| compound | space group | case | functional | specific surface energy [J/m^2] |
|---|---|---|---|---|
| AgInS₂O₈ | C2/m, monoclinic | (101̄) slab | r2SCAN | 0.4 |
| Nb₂TiYS₆ | P6₃22, hexagonal | (101̄3) slab | r2SCAN | 1.0 |
| Ba₃Ge₂Te₆ | R3̄c, rhombohedral | (0001) slab | r2SCAN | 0.2 |
| MnP-type CoAs | - | (101) slab | r2SCAN | 1.1 |